Crystal & Space group & System & Method & Remark & Result \\
\hline
ZrBi (101) surface & P4/nmm, No. 129 & t_film = 13.4 Å & PET-OMAD-S (machine-learned potential) & - & surface formation energy 1.16 J/m2 \\
Ti2N2S (010) surface & Cmc21, No. 36 & t_film = 11.8 Å & DFT-HSE06 & - & calculated min. direct gap 2.625 eV \\
Ga7P3As4 & Imm2, No. 44 & neutral arsenic vacancy (V_As) (site 1 of 4), 28-atom host supercell & DFT-HSE06 & doubtful & net spin magnetic moment per cell 0.000 μB; max. atomic spin moment m_s 0.000 μB \\
Mo2STe3 & P3m1, No. 156 & neutral tellurium vacancy (V_Te) (site 3 of 3), 24-atom host supercell, chemical potentials taken from the elemental phases & DFT-HSE06 & doubtful: it includes the strain energy of another functional's geometry & E_f 2.53 eV \\